HSE06 gives an As dangling bond (backed by two Ga and one In) with S in place of the As near the interface of Al2O3 on In0.5Ga0.5As(110) (interface 1 (upper (110) face of In₀.₅Ga₀.₅As under Al₂O₃), 0.6 Å into In₀.₅Ga₀.₅As) (remark: one site in one model) a net spin moment (charge state 0) of 0.00 μB, a length of the S atom's shortest bond, to Ga (charge state 0) of 2.279 Å and an intrinsic atomic orbital (IAO) charge of the S atom (charge state 0) of -0.38 e.
HSE06 predicts that a missing nitrogen atom with 2 added fluorine atoms near the GaN(1-100)/SiO₂ interface (in the GaN, 0.5 Å away from interface 1) (remark: one site in one model) has a net spin moment (charge state +1) of 0.00 μB.
HSE06 gives V_Al defect in the interface region of Al₂O₃ on Al₀.₂₅Ga₀.₇₅N(0001) (Al₀.₂₅Ga₀.₇₅N side of interface 2, the N-face (000-1) of Al₀.₂₅Ga₀.₇₅N facing Al₂O₃, 4.1 Å in, 4 N neighbours) (remark: one site in one model; the defect moves or rebonds away from this site) a net spin moment (charge state +3) of 0.00 μB and a shortest distance across the vacancy, N-N (charge state +3) of 1.27 Å.
rev-vdW-DF2 on r2SCAN+rVV10 geometries predicts that one Br atom on free-standing graphene with a four-atom hole (one C and its three neighbours) whose 6 rim atoms each carry one H (where it lands) has a net spin moment of 1 μB.
HSE06 gives N substituting for O near the a-Al₂O₃/a-InGaZn₄O₇ interface (at a depth of 2.2 Å in amorphous InGaZn₄O₇ from interface 1, 4-fold coordinated by Zn) (remark: one site in one model) a net spin moment (charge state -1) of 0.00 μB, a length of the N atom's shortest bond, to Zn (charge state -1) of 1.875 Å and an intrinsic atomic orbital (IAO) charge of the N atom (charge state -1) of -1.84 e.
HSE06 predicts that interstitial O near the interface of SiO₂ on the polar faces of 4H-SiC (3.9 Å into a-SiO₂ from interface 2 (C-face 4H-SiC(000-1)/SiO₂), coordinated by 2 Si in charge state 0, by 2 Si in charge state -2) (remark: one site in one model; its rebonding leaves an atom further out short of a bond; the defect moves or rebonds away from this site) has a net spin moment (charge state 0) of 0.00 μB, a length of the O atom's shortest bond, to Si (charge state 0) of 1.582 Å and an intrinsic atomic orbital (IAO) charge of the O atom (charge state 0) of -0.93 e.
HSE06+D3(BJ) predicts that interstitial O near the interface of amorphous HfO2 on monolayer MoS2 (0.2 Å into the monolayer MoS2 from interface 2, bonded to 1 Hf + 1 S at charge 0, bonded to 1 H + 2 Hf at charge -2) (remark: one site in one model; the defect moves or rebonds away from this site; its depth differs with its charge) has a net spin moment (charge state -2) of 0.00 μB, a length of the O atom's shortest bond, to H (charge state -2) of 0.989 Å and an intrinsic atomic orbital (IAO) charge of the O atom (charge state -2) of -0.75 e.
HSE06 predicts that an In vacancy near the Al₂O₃/InP(001) interface with In termination (9.4 Å into the InP from interface 2, the lower cation-terminated (001) face of InP against Al2O3, at a site bonded to 4 P) (remark: one site in one model) has a net spin moment (charge state -2) of 1 μB, a shortest distance across the vacancy, P-P (charge state -2) of 3.67 Å and a largest Hirshfeld spin of one atom, on P (charge state -2) of 0.66 μB.
rev-vdW-DF2 on r2SCAN+rVV10 geometries gives one hydrogen atom on free-standing monolayer hexagonal BN with a Stone–Wales defect (relaxed defect has out-of-plane asymmetry, one face labeled upper, at the transition state for passing through it) (remark: the atom heals the defect) a net spin moment of 1 μB.
HSE06 gives Zn substituting for Al near the a-Al₂O₃/a-InGa₃Zn₂O₈ interface (at a depth of 5.2 Å in amorphous Al₂O₃ from interface 1, 6-fold coordinated by O) (remark: one site in one model) a net spin moment (charge state 0) of 1 μB, a length of the Zn atom's shortest bond, to O (charge state 0) of 1.899 Å, an intrinsic atomic orbital (IAO) charge of the Zn atom (charge state 0) of 1.59 e and a largest Hirshfeld spin of one atom, on O (charge state 0) of 0.66 μB.
RPBE-D3(0) on r2SCAN+rVV10 geometries gives one S atom on free-standing monolayer h-BN with a single B vacancy (at the transition state for passing through) a net spin moment of 1 μB.
HSE06 predicts that an O vacancy with added H and F near the interface of monoclinic HfO2(001) on amorphous SiO2 (0.7 Å from interface 1 in m-HfO₂) (remark: one site in one model) has a net spin moment (charge state +1) of 1 μB and a largest Hirshfeld spin of one atom, on Hf (charge state +1) of 0.36 μB.